Compound & Space group & Case & Theory & Result \\
\hline
(01$\bar{1}$2) Sr$_{2}$Rh$_{3}$Ir surface & No. 166 & half a plane of Rh termination above Sr & r²SCAN & outward shift δz of outer Rh atoms with respect to mid-slab -0.37 angstrom \\
monoclinic KBiP2S6 & P21 & (001) slab, a half layer of K termination above S & r²SCAN & outward shift δz of outer K atoms with respect to mid-slab -0.43 angstrom \\